Computed values

[r²SCAN+D3(BJ)-ATM] Ba2Pt2In [C2/c], (010) surface, 9.3 Å film: density of states within about 0.2 eV of the Fermi level = 0.513 states/eV per atom
[PBEsol] Y5P4Sb(11-20) surface [#166], t_film = 6.0 Å: density of states within about 0.2 eV of the Fermi level = 0.475 states/eV per atom
[SevenNet-l3i5 (machine-learned potential)] PtCoGe(11-20) surface [#156], t_film = 4.0 Å: surface energy = 1.30 J/m²
[PBEsol] zeta′-Ag2Ga: density of states within about 0.4 eV of the Fermi level = 0.311 states/eV per atom
[HSE06] CaZnAsH [#166]: lattice constant a = 4.141 Å, lattice constant c = 29.17 Å, density = 4.171 g/cm³, mean distance to the nearest neighbour = 2.176 Å, shortest distance between two atoms = 1.735 Å
[vdW-DF3-opt2] Y3RhPd2InSn2 [Amm2], (110) surface, 7.1 Å film: density of states within about 0.2 eV of the Fermi level = 0.555 states/eV per atom
[r2SCAN] Hf9TiIn2 [#123], neutral Ti-on-In antisite (Ti(In)), 24-site supercell: mean outward shift of the defect site's first shell of neighbours = -0.041 Å, largest shift of a host atom = 0.067 Å
[LDA] SiGe [R3m], neutral Ge-on-Si antisite (site 5 of 8), 48-atom cell, Si-rich (remark: doubtful: it includes the strain energy of another functional's geometry): formation energy = -0.10 eV
[LDA] TiGaAl [#141]: elastic constant C33 = 223.8 GPa, elastic constant C44 = 91.91 GPa, Poisson's ratio (Hill average) = 0.220, longitudinal speed of sound in a polycrystal = 6.622 km/s, transverse speed of sound in a polycrystal = 3.968 km/s, elastic Debye temperature = 531.2 K
[PET-OMat-S (machine-learned potential)] CoPt3Al4 [#229]: formation energy = -0.84 eV per atom
[PBE0] Mg2Hg2Zn3CdS8 [Pm]: calculated band gap = 2.65 eV
[PBEsol] MgMoF6 [#148], neutral Ar in an interstitial position (Ar(i)), 32-site supercell: density of states within about 0.4 eV of the Fermi level = 0.483 states/eV per atom, spin polarisation near the Fermi level = 100 %, net spin moment of the cell = 8 μB, largest spin moment on one atom = 1.230 μB
[HSE06] Nb (columbium) [#227], (111) face, t_film = 6.6 Å: work function = 4.40 eV; vs measured: Nb (Im-3m): work function = 4.37 eV (single crystal, (111) face, recommended from several methods)
[r2SCAN] Rh5Co8Ni3 [#156]: density of states within about 0.4 eV of the Fermi level = 0.932 states/eV per atom, spin polarisation near the Fermi level = -42.38 %, largest spin moment on one atom = 2.017 μB
[PBEsol] SrAu2AgGe [#44] (remark: without LO-TO splitting): highest zone-center phonon = 206 cm⁻¹
[r2SCAN] Ca2Pb (dicalcium plumbide) [#62], (100) face, t_film = 11.0 Å: ionization energy = 2.84 eV
[HISS] Pd3Se2 [#63]: calculated band gap = 0.00 eV
[LDA+U] Cd2SnSe4 [#82], vanadium-on-Sn substitution, 1 of 5 replaced: net spin moment of the cell = 1.001 μB, largest spin moment on one atom = 1.210 μB
[PBEsol] MgScAu2 [P63/mmc]: formation energy = -0.71 eV per atom
[r²SCAN+rVV10] Cu2GeTe3 [Cm]: density of states within about 0.4 eV of the Fermi level = 0.199 states/eV per atom
[BEEF-vdW] TiV2Ir [#216], Hf-on-vanadium substitution (Hf(V)) (next to 4 Ti and 4 V), 1 of 16 replaced (remark: doubtful: it includes the strain energy of another functional's geometry): substitution energy = 0.83 eV
[r2SCAN] Pb2SeTe(100) surface [#141], t_film = 15.7 Å (remark: doubtful): surface energy = 0.16 J/m²
[r²SCAN+SOC] Pd2Bi(110) surface [#36], t_film = 10.1 Å: density of states within about 0.2 eV of the Fermi level = 0.510 states/eV per atom
[PBEsol] PtNiSb4 [#10], neutral Pt-on-Sb antisite (Pt(Sb)) (next to 2 Ni, 1 Pt and 1 Sb), 24-site supercell: density of states within about 0.4 eV of the Fermi level = 0.391 states/eV per atom
[HSE06+D3(BJ)] Te5S [#1]: calculated band gap = 0.60 eV
[PBEsol] Sc2SiSe(11-20) surface [#166], t_film = 7.6 Å: density of states within about 0.2 eV of the Fermi level = 0.477 states/eV per atom
[HSE06] Ta4SnC2As [#187], neutral interstitial Ta (Ta(i)), 32-atom supercell, referenced to the pure elements (remark: doubtful: it includes the strain energy of another functional's geometry): formation energy = 5.11 eV
[r2SCAN] Ca6Mg5Al [C2/m], neutral Ca vacancy (next to 1 Al, 6 Ca and 7 Mg), 24-atom cell, from the pure elements: formation energy = 1.04 eV
[r²SCAN+rVV10] SeO2 (selenious anhydride) [#19], Cl-on-O substitution (Cl(O)) (1-fold site), 1 of 16 replaced: net spin moment of the cell = 1 μB, largest spin moment on one atom = 0.223 μB
[PBEsol] Cd4SSe3 [#12] (remark: doubtful: it relaxed to a cell whose proportions differ from the given one's by over 8%): density of states within about 0.4 eV of the Fermi level = 0.295 states/eV per atom
[PET-OMat-S (machine-learned potential)] InSbGeTe4 [#160], neutral vacant Ge site (Va(Ge)), 28-atom supercell, referenced to the pure elements (remark: doubtful: it includes the strain energy of another functional's geometry): formation energy = 0.62 eV
[LDA] La2AgSn2, (100) film, about 8 Å thick (on the ordered crystal's own axes): work function = 3.11 eV